Simulation summary

crystal	case	functional	remark	ratio of the proton's diffusivity to the deuteron's (at 100 °C)	ratio of the proton's diffusivity to the deuteron's (at 200 °C)	ratio of the proton's diffusivity to the deuteron's (at 300 °C)	ratio of the proton's diffusivity to the deuteron's (at 400 °C)
hydrogen interstitial (H_i) in amorphous In-Ga oxide with In:Ga = 1:5	realization no. 1 of the 180-atom cell	r2SCAN + transition-state theory	a learned potential made the glass; not checked against measurements	2.8	2.2	1.8	1.7